First-principles data

| formula | symmetry | method | bulk modulus K [GPa] |
|---|---|---|---|
| Al2 S1 Se3 Sn2 | Fmm2, no. 42 | MACE-MPA-0 (machine-learned potential) | 34 |
| Ag1 Ga1 P2 S2 Se4 | C2, no. 5 | PET-OMat-S+D3(BJ) (machine-learned potential) | 28 |
| As3 Mg2 Sb1 Sr4 | Cm, no. 8 | PET-OMat-S (machine-learned potential) | 37 |
| Ga1 Mg6 Pd2 | P-3m1, no. 164 | PET-MAD-S 1.6 (machine-learned potential) | 59 |